DFT results

Q: What does r²SCAN+rVV10 with HSE06 band edges give for a tetragonal Pt2Si(100)/palmierite-type Ba3V2O8(0001) Schottky contact, lattice match 4 (remark: this method failed a lab check: a barrier's change between two metals on one substrate)?
A: The ΦBn is 3.87 eV and the ΦBp is 1.47 eV.

Q: What does r²SCAN+rVV10 with HSE06 band edges give for a cubic TiW(111) [bcc (111)]/tetragonal LaCuOSe(100) Schottky contact (remark: this method failed a lab check: a barrier's change between two metals on one substrate)?
A: The ΦBn is 1.25 eV and the ΦBp is 1.37 eV.

Q: What does r²SCAN+rVV10 with HSE06 band edges give for MoSi2(110)/single-layer GeSe (remark: this method failed a lab check: a barrier's change between two contacts, against spectra)?
A: The ΦBn is 0.768 eV and the ΦBp is 1.10 eV.

Task: estimate the r²SCAN+rVV10 with HSE06 band edges result for monolayer antimonene on Sn(100) (remark: this method failed a lab check: a barrier's change between two contacts, against spectra).
Answer: ΦBn 0.720 eV and ΦBp 0.750 eV

Task: estimate the r²SCAN with hybrid band edges result for amorphous Al0.7Dy0.3O1.5 on GaN (remark: a learned potential made the glass; this method failed a lab check: barrier for electrons; 4f levels left out).
Answer: conduction band offset (Al0.7Dy0.3O1.5 minus GaN) 2.00 eV

Q: What does r²SCAN+rVV10 with HSE06 band edges give for a delafossite PtCoO2(0001)/orthorhombic CaZrO3(010) Schottky contact (remark: this method failed a lab check: a barrier's change between two metals on one substrate)?
A: The ΦBn is 2.63 eV and the ΦBp is 3.00 eV.

Q: What does r²SCAN+rVV10 with HSE06 band edges give for Os(0001) on Y2SiO5(001) (X2 oxyorthosilicate structure)?
A: The ΦBn is 3.51 eV.

Task: estimate the r²SCAN with hybrid band edges result for amorphous GaTaO4 on GaN (remark: a learned potential made the glass; this method failed a lab check: barrier for electrons).
Answer: conduction band offset (GaTaO4 minus GaN) 1.71 eV

Task: estimate the r²SCAN+rVV10 with HSE06 band edges result for a B1 ThSe(100)/orthorhombic perovskite KNbO3(100) Schottky contact (remark: this method failed a lab check: a barrier's change between two metals on one substrate).
Answer: ΦBn -0.00695 eV and ΦBp 3.30 eV

Q: What does r²SCAN+rVV10 with HSE06 band edges give for a hexagonal YSi2(11-20)/triclinic In4Sn3O12(001) Schottky contact (remark: this method failed a lab check: a barrier's change between two metals on one substrate)?
A: The ΦBn is -0.543 eV and the ΦBp is 3.32 eV.

Q: What does r²SCAN+rVV10 with HSE06 band edges give for a cubic ZrN(100)/cubic NaF(100) Schottky contact, lattice match 2 (remark: this method failed a lab check: a barrier's change between two metals on one substrate)?
A: The ΦBn is 1.35 eV and the ΦBp is 7.48 eV.

Q: What does r²SCAN+rVV10 with HSE06 band edges give for a tetragonal Mo5Si3(110)/orthorhombic Ag2BaSnS4(001) Schottky contact (remark: this method failed a lab check: a barrier's change between two metals on one substrate)?
A: The ΦBn is 0.866 eV and the ΦBp is 0.454 eV.